1. chlorinated monoclinic HfO2(-111), with 2.3 terminal Cl and 6.9 bridging Cl per nm², reaction Cl* + Hf(OtBu)4 → OtBu* + HfCl(OtBu)3 (Hf(OtBu)4 = tetrakis(tert-butoxo)hafnium), 1.31 nm² cell, gas at 10 Pa: transition-state theory on HSE06-D3(BJ)//r²SCAN+rVV10 (remark: r2SCAN+rVV10 missed its lab check on sticking probabilities; a higher saddle may lie on the way; crowded by its periodic images; includes the strain of a crowded layer) log10 of the net rate per site in s⁻¹, ignoring competing reactions (150 °C) -23.0, log10 of the net rate per site in s⁻¹, ignoring competing reactions (250 °C) -19.9, log10 of the net rate per site in s⁻¹, ignoring competing reactions (350 °C) -17.7, log10 of the net rate per site in s⁻¹, ignoring competing reactions (450 °C) -16.2